Simulation summary

| formula | space group | system | method | remark | result |
|---|---|---|---|---|---|
| amorphous indium gallium oxide with an atomic In:Ga ratio of 1:2 | - | O atom (bonded to 3 In and 1 Ga; 2.58 Å from the defect) at an O vacancy (charge 0; the missing O was bonded to 1 In and 2 Ga; nearest metals Ga at 1.5 Å, In at 1.9 Å, Ga at 2.4 Å, In at 3.2 Å and Ga at 3.6 Å) | r2SCAN | such values missed their lab check; a learned potential made the glass | electric quadrupole coupling constant C_Q of the O-17 nucleus 3.75 MHz; quadrupolar asymmetry parameter ηQ 0.74 |
| amorphous InGaZnO4 generated with a cooling rate of 270 K/ps | - | O atom (neighbours Zn at 1.93 Å (which has 4 O), Zn at 1.99 Å (5 O), Zn at 2.03 Å (6 O), In at 2.09 Å (5 O)), quenched sample no. 7, free of defects, convolved with a 1 eV broadening function, energies calibrated on the observed peak of ZnO | r2SCAN with a full core hole | not checked against measurements; a learned potential made the glass | O K-edge XAS peak cross-section (1st of 3 peaks) 1.10 Mb; absolute height of the 2nd of 3 peaks in the oxygen K-edge absorption spectrum 0.81 Mb; O K-edge NEXAFS cross section at the 3rd of 3 maxima 0.72 Mb |
| rutile GeO2 | #136 | nitrogen–nitrogen complex (N_O–N_O), charge +1, spin 1/2, about C1 symmetry, nucleus: Ge with 5 O at 1.87 to 1.89 Å and 1 N at 2.08 Å, 3.11 Å from the atom with the most spin | PBEsol on HSE06 geometries | this charge is never the stable one | N↑ − N↓ in the atom's Voronoi cell 0.025 electrons |
| h-BN | P63/mmc | B on N's site next to B on N's site, at the measured lattice, charge 0 | r2SCAN | - | partial charge q from Bader analysis of one B atom 0.9 Å away from the defect center, the lower in signed value of 2 types there -0.02 e; net Bader charge of one boron atom located 0.9 Å from the center of the defect, for the higher-valued of 2 kinds of site there 0.06 e; Bader charge of one B atom 1.3 Å from the defect center -0.04 e; partial charge q from Bader analysis of one B atom 2.0 Å away from the defect center, the lower in signed value of 2 types there 1.67 e; net Bader charge of one boron atom located 2.0 Å from the center of the defect, for the higher-valued of 2 kinds of site there 1.76 e; Bader charge of one N atom 2.4 Å from the defect center -2.23 e |